Computed values

Crystal & Space group & Case & Theory & Distance from the Nb atom to its nearest neighbour, Ge (charge -2) [Å] & Displacement of the Nb atom from the lattice site (charge -2) [Å] \\
\hline
diamond-cubic Ge & Fd-3m & Nb on Ge's site & DD-RSH-CAM & 2.70 & 1.22 \\